DFT results

Within WC, Al2Au2SeS3 [P1] (remark: doubtful: it includes the strain energy of another functional's geometry) is found to have a mixing energy relative to AuAlS2 and AuAlSe2 in the C2/c structure of 7.487 meV/atom.